Computed values

Crystal, Space group, System, Theory, Result
CaYZn2Ga2, P-3m1, +1% biaxial strain in the (0001) plane, DFT (r2SCAN), DOS within ~0.2 eV of EF 0.371 states/eV per atom; E_strain 1.855 meV per atom; mean in-plane stress (negative in compression) 1.432 GPa
CuCr2S4, P2/m, -, PET-OMat-S (machine-learned potential), ΔE (vs. I41/amd phase) 93.29 meV per atom